CoPt (P-3m1); EAM (force field); shear modulus (Hill average) 63.83 GPa; Young's modulus (Hill average) 175.3 GPa; elastic constant C11 329.4 GPa; elastic constant C12 210.1 GPa; elastic constant C13 172.6 GPa; elastic constant C33 309.2 GPa; vs expt.: CoPt (phase not stated): Young's modulus 196.13 GPa (tempered after quenching, partly ordered)
L12 Cu₃Pd (Pm-3m), Sn_Pd defect, 1/8 substitution; r²SCAN+SOC (remark: doubtful: it includes the strain energy of another functional's geometry); substitution energy 0.3 eV
AuNiZn₃ (P2₁/m), (010) facet, d_slab = 5.5 Å; DFT-r2SCAN; surface energy 1.4 J/m²
ZrFeZn4 (F-43m); WC; computed widest gap near the Fermi level 0.343 eV; computed gap between filled and empty levels 0.343 eV
PdGeSe4, neutral Ge vacancy in a sheet, 36-atom cell, from the pure elements; DFT-r2SCAN; formation energy 3.5 eV
AlAu₄Y₅ (P4/mmm), (101) facet, d_slab = 13.9 Å; DFT (LDA); density of states within about 0.2 eV of the Fermi level 0.767 states/eV per atom
BaRh2GaAs (I4mm), Al substituting for Ga, 1 in 5; MS0; density of states within about 0.4 eV of the Fermi level 0.296 states/eV per atom
Ge₂Hf₃Ru₃Si (P-62m); r²SCAN+SOC; formation energy -0.9 eV per atom
Cu₄In₄S₄SeTe₃ (P1); DFT-PBEsol; energy of mixing from CuInSeS and CuInTeS in the P1 structure 4.090 meV/atom
Ni₇Pd₅ (C2/m), (100) facet, d_slab = 11.7 Å; DFT-PBEsol; magnetic moment 0.6 μB per atom
C₄SiTi₂W (P3m1), Cr_W defect, 1/4 substitution; MS-B86bl (remark: doubtful: it includes the strain energy of another functional's geometry); substitution energy -0.8 eV
Cu3Ti-type Cu₃Sn, (001) facet, d_slab = 4.8 Å; r²SCAN+SOC (remark: doubtful); density of states within about 0.2 eV of the Fermi level 0.324 states/eV per atom
SnGe3STe2Se (P1); SG4; bulk modulus 48 GPa
CdCu₂GeSe₄ (Pmn2₁), (110) facet, d_slab = 10.4 Å; DFT-HSE06; computed smallest direct gap 1.719 eV; vs expt.: bulk CdCu2GeSe4 (orthorhombic, Pmn21): band gap 1.2 eV
Ba₂MgSn₆ (P-3m1), (11-20) facet, d_slab = 6.9 Å; v2-sregTM; work function 3.9 eV
cubic Rb3Bi (Fm-3m), (110) surface, 9.5 Å film; DFT-PBEsol; density of states within about 0.2 eV of the Fermi level 0.810 states/eV per atom
AsBiPSb (P1); DFT-r2SCAN; energy of mixing from BiSbAs2 and BiSbP2 in the Pm structure 3.732 meV/atom
pyrite-type O₂Sn, Mo_Sn defect, with 25% molybdenum; r²SCAN+D3(BJ); net spin moment of the cell 2 μB; largest spin moment on one atom 1.305 μB
BiLaO₃ (P2₁/c), (010) facet, d_slab = 6.3 Å; DFT-PBEsol; mean distance to the nearest neighbour 2.200 Å; distance between the film's outermost nuclei 4.693 Å; shortest distance between two atoms 2.100 Å
AgCKO₃ (Ibca), F_O defect (4-fold site), 1/12 substitution; DFT-r2SCAN; net spin moment of the cell 1 μB; largest spin moment on one atom 0.079 μB
InIr (C2/m), (010) facet, d_slab = 4.4 Å; DFT-HSE06 (remark: doubtful: it includes the strain energy of another functional's geometry); surface energy 1.3 J/m²
ZrTi2O6 (C2), neutral O vacancy (site 3 of 3), 36-atom cell; DFT-r2SCAN; computed widest gap near the Fermi level 2.950 eV; computed gap between filled and empty levels 1.286 eV
Al₄GaPSb₄ (Imm2), (100) facet, d_slab = 8.5 Å; TASK; ionization energy 5.3 eV
zircon-type AsO₄Sc (I4₁/amd), Hᵢ⁰ defect, pure-element reservoirs, 36-atom supercell; MACE-MPA-0 (machine-learned potential); formation energy -0.2 eV
AlSeZr (P4/nmm); DFT-r2SCAN; density of states within about 0.4 eV of the Fermi level 0.667 states/eV per atom
AuCu₂GaMg₄ (C2/m); SOGGA; density of states within about 0.4 eV of the Fermi level 0.293 states/eV per atom
Al₂Cu₄TiZn (P4/mmm), Al_Zn⁰ defect, supercell of 32 atoms; DFT-HSE06; density of states within about 0.4 eV of the Fermi level 0.314 states/eV per atom
AgAl₃Ba₂Zn₄ (P-4m2), Pb_Ag defect, 1/4 substitution; SOGGA11 (remark: doubtful: it includes the strain energy of another functional's geometry); substitution energy -0.5 eV
Pd₂SnTi₂ (R-3m), (10-11) facet, d_slab = 11.1 Å; DFT-r2SCAN; magnetic moment 0.5 μB per atom
RuSn₄ (Ccce); DFT-r2SCAN (remark: doubtful); density of states within about 0.2 eV of the Fermi level 0.469 states/eV per atom
Ga₄HfV₂ (I4/mmm), v_Ga⁰ defect, supercell of 28 atoms; DFT-r2SCAN; density of states within about 0.4 eV of the Fermi level 0.528 states/eV per atom
Ca₇CuO₁₂Pt₂ (C2); LDA+U; largest spin moment on one atom 0.577 μB